First-principles data

Calculations on NiPdF₆ (space group R3̄, #148) with r²SCAN+U yield an average Bader volume per Ni atom of 8.5 Å^3, an average Bader volume per Pd atom of 10.4 Å^3 and an average Bader volume per F atom of 12.5 Å^3.
With r²SCAN, we obtain for Cs₂(NO₂)(NO₃) (space group Ima2, #46) an average Bader volume per Cs atom of 36.0 Å^3, an average Bader volume per N atom of 8.9 Å^3 and an average Bader volume per O atom of 16.3 Å^3.
Calculations on Na₃Tl₂InI₆ (space group C2/m, #12) with r²SCAN+rVV10 yield an average Bader volume per Na atom of 10.4 Å^3, an average Bader volume per Tl atom of 33.3 Å^3, an average Bader volume per In atom of 32.4 Å^3 and an average Bader volume per I atom of 52.7 Å^3.
Calculations on Rb₁₂NpO₇ (space group R3̄, #148) with r²SCAN+rVV10 yield an average Bader volume per Rb atom of 49.9 Å^3, an average Bader volume per Np atom of 14.3 Å^3 and an average Bader volume per O atom of 19.8 Å^3.